Computed values

dissociative electron attachment to gas-phase WF₃(OH) forming OH⁻ and WF₃
functional: CCSD(T)//ωB97X-D3(BJ)
remark: not checked against measurements; a ground state's spin is unsure
thermochemical reaction threshold ΔE(0 K): 2.82 eV

the gas-phase dissociative ionization e⁻ + MoO2Cl2(OMe2) → MoO2Cl2 + Me2O⁺ + 2 e⁻
functional: ωB97M-V//ωB97X-D3(BJ)
remark: not checked against measurements
thermochemical reaction threshold ΔE(0 K): 10.22 eV

the gas-phase dissociative electron attachment e⁻ + WHCl → WH⁻ + Cl
functional: B2GP-PLYP-D3(BJ)//ωB97X-D3(BJ)
remark: not checked against measurements; spin-contaminated
thermochemical reaction threshold ΔE(0 K): 3.59 eV

gas-phase dissociative electron attachment e⁻ + 1,3,5-C6H3F3 → C6H3F2 (SMILES Fc1c[c]cc(F)c1) + F⁻, parent molecule: 1,3,5-trifluorobenzene
functional: r²SCAN-D4//ωB97X-D3(BJ)
remark: not checked against measurements
thermochemical reaction threshold ΔE(0 K): 1.99 eV

dissociative electron attachment to gas-phase CF₃OCHF₂ forming CF₃⁻ and CHF₂O, parent molecule: difluoromethyl trifluoromethyl ether
functional: ωB97M-V//ωB97X-D3(BJ)
remark: not checked against measurements
thermochemical reaction threshold ΔE(0 K): 2.63 eV

gas-phase dissociative electron attachment e⁻ + GaMe2(OSiMe3) → GaMe(OSiMe3) + CH3⁻
functional: PBE0-D3(BJ)//ωB97X-D3(BJ)
remark: not checked against measurements
thermochemical reaction threshold ΔE(0 K): 3.15 eV

gas-phase dissociative electron attachment e⁻ + ZrF2(NMe2) → ZrF(NMe2) + F⁻
functional: B2GP-PLYP-D3(BJ)//ωB97X-D3(BJ)
remark: not checked against measurements; a ground state's spin is unsure
thermochemical reaction threshold ΔE(0 K): 3.69 eV

dissociative electron attachment to gas-phase AlCl(OSiH₃) forming SiH₃O⁻ and AlCl
functional: PBE0-D3(BJ)//ωB97X-D3(BJ)
remark: not checked against measurements
thermochemical reaction threshold ΔE(0 K): 0.60 eV

ionizing collision of an electron with a free CBr₂I molecule producing CBr₂ + I⁺ + 2e
functional: PBE0-D3(BJ)//ωB97X-D3(BJ)
remark: not checked against measurements
thermochemical reaction threshold ΔE(0 K): 12.30 eV

gas-phase dissociative ionization e⁻ + FeCp(OH) → FeCp + OH⁺ + 2 e⁻
functional: B2GP-PLYP-D3(BJ)//ωB97X-D3(BJ)
remark: not checked against measurements; a ground state's spin is unsure
thermochemical reaction threshold ΔE(0 K): 17.41 eV

gas-phase reaction e + Ru(CO)(PH₃) → CO⁺ + Ru(PH₃) + 2e
functional: r²SCAN-D4//ωB97X-D3(BJ)
remark: not checked against measurements; a ground state's spin is unsure; a species has a lower, rearranged form
thermochemical reaction threshold ΔE(0 K): 16.50 eV

gas-phase dissociative electron attachment e⁻ + MoO2(OMe) → MoO2⁻ + OCH3
functional: B2GP-PLYP-D3(BJ)//ωB97X-D3(BJ)
remark: not checked against measurements
thermochemical reaction threshold ΔE(0 K): 2.67 eV

the gas-phase dissociative ionization e⁻ + AlH2(NCO) → AlH2⁺ + NCO + 2 e⁻
functional: ωB97M-V//ωB97X-D3(BJ)
remark: not checked against measurements
thermochemical reaction threshold ΔE(0 K): 12.35 eV

ionizing collision of an electron with a free RuH₂F₂ molecule producing RuH₂F + F⁺ + 2e
functional: CCSD(T)//ωB97X-D3(BJ)
remark: not checked against measurements; a species has a lower, rearranged form
thermochemical reaction threshold ΔE(0 K): 22.24 eV

dissociative electron attachment to gas-phase SnCl₂I₂ yielding Cl⁻ and SnClI₂
functional: CCSD(T)//ωB97X-D3(BJ)
remark: not checked against measurements
thermochemical reaction threshold ΔE(0 K): -0.07 eV

the gas-phase dissociative electron attachment e⁻ + MnOCl2 → MnOCl + Cl⁻
functional: r²SCAN-D4//ωB97X-D3(BJ)
remark: not checked against measurements
thermochemical reaction threshold ΔE(0 K): -0.02 eV

HfCl⁺ + OH⁻ channel in the electron-impact ion-pair dissociation of gas-phase HfCl(OH)
functional: PBE0-D3(BJ)//ωB97X-D3(BJ)
remark: not checked against measurements; the spin-orbit correction may lower a closed shell slightly too much
thermochemical reaction threshold ΔE(0 K): 10.94 eV

In(NCO)₂⁺ + NCO⁻ channel in the electron-impact ion-pair dissociation of gas-phase In(NCO)₃
functional: ωB97M-V//ωB97X-D3(BJ)
remark: not checked against measurements
thermochemical reaction threshold ΔE(0 K): 8.14 eV

gas-phase dissociative electron attachment e⁻ + PCl2(NHMe) → PCl(NHMe) + Cl⁻
functional: ωB97M-V//ωB97X-D3(BJ)
remark: not checked against measurements
thermochemical reaction threshold ΔE(0 K): -0.01 eV

gas-phase dissociative ionization e⁻ + B(NMe2) → B⁺ + NMe2 + 2 e⁻
functional: CCSD(T)//ωB97X-D3(BJ)
remark: not checked against measurements
thermochemical reaction threshold ΔE(0 K): 13.37 eV

gas-phase dissociative ionization e⁻ + In(acac)3 → In(acac)2 + acac⁺ (rearranged) + 2 e⁻, acac: acetylacetonato
functional: PBE0-D3(BJ)//ωB97X-D3(BJ)
remark: not checked against measurements
thermochemical reaction threshold ΔE(0 K): 12.10 eV

the gas-phase dissociative electron attachment e⁻ + Si(SiH3)3 → Si(SiH3)2 + SiH3⁻
functional: B2GP-PLYP-D3(BJ)//ωB97X-D3(BJ)
remark: not checked against measurements
thermochemical reaction threshold ΔE(0 K): 1.47 eV

dissociative electron attachment to gas-phase CF₃COF yielding F⁻ and CF₂CFO, parent molecule: trifluoroacetyl fluoride
functional: ωB97M-V//ωB97X-D3(BJ)
remark: not checked against measurements
thermochemical reaction threshold ΔE(0 K): 1.59 eV

gas-phase dissociative ionization e⁻ + HfCl3(OtBu) → HfCl2(OtBu)⁺ + Cl + 2 e⁻
functional: ωB97M-V//ωB97X-D3(BJ)
remark: not checked against measurements
thermochemical reaction threshold ΔE(0 K): 12.25 eV

the gas-phase dissociative electron attachment e⁻ + InH2(iPr) → InH2 + iPr⁻
functional: B2GP-PLYP-D3(BJ)//ωB97X-D3(BJ)
remark: not checked against measurements
thermochemical reaction threshold ΔE(0 K): 2.64 eV

gas-phase dissociative ionization e⁻ + Si(NMe2)2(OiPr) → Si(NMe2)(OiPr) + NMe2⁺ + 2 e⁻
functional: r²SCAN-D4//ωB97X-D3(BJ)
remark: not checked against measurements; a ground state's spin is unsure; the ion is taken intact, though it has a lower isomer
thermochemical reaction threshold ΔE(0 K): 10.52 eV

gas-phase dissociative ionization e⁻ + BBr3(py) → BBr2(py) + Br⁺ + 2 e⁻, py: pyridine
functional: r²SCAN-D4//ωB97X-D3(BJ)
remark: not checked against measurements
thermochemical reaction threshold ΔE(0 K): 14.65 eV

the gas-phase dissociative electron attachment e⁻ + Fe(OH) → Fe + OH⁻
functional: ωB97M-V//ωB97X-D3(BJ)
remark: not checked against measurements; a ground state's spin is unsure
thermochemical reaction threshold ΔE(0 K): 1.52 eV

dissociative ionization of gaseous Ru(C₄H₆)(CO)₃ to Ru(C₄H₆)(CO)₂⁺ + CO + 2e⁻ by electron impact, ligand: butadiene
functional: ωB97M-V//ωB97X-D3(BJ)
remark: not checked against measurements; far from the other functionals
thermochemical reaction threshold ΔE(0 K): 8.61 eV

the gas-phase dissociative ionization e⁻ + RuOF2 → RuF2⁺ + O + 2 e⁻
functional: CCSD(T)//ωB97X-D3(BJ)
remark: not checked against measurements; some of this molecule's thresholds have a large triples correction
thermochemical reaction threshold ΔE(0 K): 14.76 eV

gas-phase dissociative electron attachment e⁻ + SiMe(NH2)2 → Si(NH2)2 + CH3⁻
functional: ωB97M-V//ωB97X-D3(BJ)
remark: not checked against measurements
thermochemical reaction threshold ΔE(0 K): 1.47 eV

dissociative electron attachment to gas-phase NHF yielding H⁻ and NF
functional: CCSD(T)//ωB97X-D3(BJ)
remark: not checked against measurements
thermochemical reaction threshold ΔE(0 K): 2.43 eV